r2SCAN+rVV10 run on aminated monoclinic HfO2(001) with 3.8 bridging NH2 and 3.8 bridging OH per square nanometre, gain peak (mostly the symmetric N-H stretch of weakly hydrogen-bonded NH2 bonded to two Hf) in the infrared difference spectrum (after less before, reacting groups only, field normal to the surface, 20 cm-1 line width) of the step N-H* + MoO2Cl2 → N-MoO2Cl* + HCl, 1.1 nm² cell (remark: not checked against measurements; the product may have lower forms) finished: IR intensity gained per cell (single-line equivalent at equal height) = 9.5 km/mol
r2SCAN+rVV10 run on otherwise H-covered Si(001)-2×1, gain peak (mostly the umbrella of CH3 bonded to Si) in the infrared difference spectrum (after less before, reacting groups only, field normal to the surface, 20 cm-1 line width) of the step SiH3CH3(g) → SiH3* + CH3* (at the two atoms of one dimer (bare Si and bare Si)), 2.4 nm² cell (remark: not checked against measurements; the product may have lower forms) finished: IR intensity gained per cell (single-line equivalent at equal height) = 5.5 km/mol